Formula	Space group	Case	Method	Remark	Result
Ti-doped tetragonal Hf₀.₅Zr₀.₅O₂ (P42/nmc) with 6.25% of the cation sites substituted	-	coherent with the (001) plane of the polar phase at 0% biaxial strain, in its own most stable orientation, one SQS supercell (Hf₁₅Zr₁₅Ti₂O₆₄)	HSE06 on r2SCAN+rVV10 geometries	not checked against measurements	calculated band gap (counting any defect levels) 5.17 eV
α-cristobalite SiO2(101) with 4.9 single silanols per nm²	-	Hf atom (in C6H19HfN4; bonded to 3 N, and to 2 O of the surface) of the adsorbed product of the step O-Hf(NEtMe)3* + N2H4 → O-Hf(NEtMe)2(NHNH2)* + HNEtMe (earlier: Hf(NEtMe)4 binds at O-H and loses NEtMe as HNEtMe), coverage 0.61 per nm²	r2SCAN ΔSCF on r2SCAN+rVV10 geometries	its lab check passed, but had no case like this; its calibration, in a metal, may not carry over; the product may have lower forms; less sure for a transition metal in a compound	core-level Hf 4f7/2 binding energy (from the vacuum level of the adsorbate-free surface, calibrated to one measured line) 21.16 eV
gas-phase reaction GeCl3I → GeCl2I + Cl	-	-	a collision-limit estimate on PBE0-D3(BJ)	not checked against measurements	log10 of an upper bound on the high-pressure rate constant in s⁻¹ (200 °C) -21.0; log10 of an upper bound on the high-pressure rate constant in s⁻¹ (300 °C) -14.2; log10 of an upper bound on the high-pressure rate constant in s⁻¹ (400 °C) -9.5
L11 PtCu	R-3m	(11-20) top surface, current in that plane and perpendicular to [1-10-1], single crystal with fully diffuse surfaces	r2SCAN + a Boltzmann size-effect model	not checked against measurements; its bulk resistivity comes from a calculation that missed its lab check	square-wire resistivity at 295 K (5 nm wide) 19.7 μΩ cm; square-wire resistivity at 295 K (10 nm wide) 11.2 μΩ cm; square-wire resistivity at 295 K (20 nm wide) 6.96 μΩ cm
silicon (110) passivated with hydrogen except at the sites involved	-	reaction AsH2* + H* → AsH* + H2(g) (elimination from an adsorbed fragment; the group's H leaves with the other site's H) at two bonded surface atoms (Si-AsH2 and Si-H), 1.25 nm² supercell	r2SCAN+rVV10	not checked against measurements; a spin crossing wasn't calculated; the path's product lies well above the lowest	reverse barrier (from the adsorbed products) 0.07 eV
*CHCHCHCHCC → *CHCCHCHCC + *H over Mo(110)	-	-	rev-vdW-DF2	-	C-H distance in the transition state (breaking bond) 1.45 Å; magnitude of the transition state's imaginary frequency (rigid slab) 744 cm-1; net Bader charge on the adsorbate in the transition state -2.36 e; zero-point correction to the forward barrier -0.10 eV
Si-N cleavage reaction in the SiN_x wet etch by aqueous HF (model cluster Si(OH)₃-N(SiH₃)₂)	-	3 additional explicit water molecules, 1 M etchant, associative mechanism	DLPNO-CCSD(T)/CBS//B3LYP-D4 plus ωB97M-V/SMD solvation	this method missed its lab check; ωB97M-V's Si-N barriers are far below those from measured etch rates	Gibbs energy barrier at 25 °C (largest rise from the reactants or any minimum reached first) 74.9 kJ/mol; log10 of the Eyring rate per bond in s⁻¹ (25 °C, 1 mol/L of etchant) -0.3
[Cu(H₂O)₄]⁺ in aqueous solution	-	tetrahedral, S = 0	ωB97M-V/SMD//B3LYP-D4 with no outer waters	-	HOMO energy -8.526 eV; LUMO energy (may be a diffuse state) 0.333 eV; continuum solvation energy -285.2 kJ/mol; dipole moment (about the center of mass) 4.19 D
rutile TiO₂	-	interstitial H (Hᵢ), charge +1, atom: O with 1 H at 0.98 Å and 3 Ti at 2.11 to 2.13 Å, 1.0 Å from the defect	DFT-r2SCAN	-	Bader charge of O (ground state) -1.32 e; change in the Bader charge of O (from the perfect crystal) -0.15 e
the gas-phase protolysis Pt(MeCp)(CH3)3 + N2H4 → Pt(NH2NH)(CH3)3 + MeCpH	-	MeCpH: 1-methylcyclopentadiene	transition-state theory with Eckart tunneling on PBE0-D3(BJ)//ωB97X-D3(BJ)	the same calculation in ωB97M-V missed its lab check on rates	log10 of the rate constant in cm³ molecule⁻¹ s⁻¹ (100 °C, high-pressure limit) -29.2; log10 of the rate constant in cm³ molecule⁻¹ s⁻¹ (200 °C, high-pressure limit) -26.2; log10 of the rate constant in cm³ molecule⁻¹ s⁻¹ (300 °C, high-pressure limit) -24.3; log10 of the rate constant in cm³ molecule⁻¹ s⁻¹ (400 °C, high-pressure limit) -22.9
MgO(100) (clean surface)	-	etch step SOCl2(g) → Cl (on 1 Mg) + SOCl (on 2 Mg and 1 O) (SOCl2 breaking its S-Cl bond), 1.41 nm² surface cell	transition-state theory on RPBE//r2SCAN+rVV10	not checked against measurements; a lower path may exist	log10 of the rate of crossing the barrier in s⁻¹ (from the gas at 1 Torr, per free site, 25 °C) -15.1; log10 of the rate of crossing the barrier in s⁻¹ (from the gas at 1 Torr, per free site, 250 °C) -8.5; log10 of the rate of crossing the barrier in s⁻¹ (from the gas at 1 Torr, per free site, 600 °C) -4.7
C–Rh pair (neutral atoms, isolated)	-	lowest-lying state found, classical elastic scattering, repulsive part of the interaction, vs. relative kinetic energy	scalar-relativistic LDA	not checked against measurements	momentum-transfer cross section (at 100 eV) 2.25 Å²; momentum-transfer cross section (at 300 eV) 1.42 Å²; momentum-transfer cross section (at 1000 eV) 0.692 Å²; momentum-transfer cross section (at 3000 eV) 0.305 Å²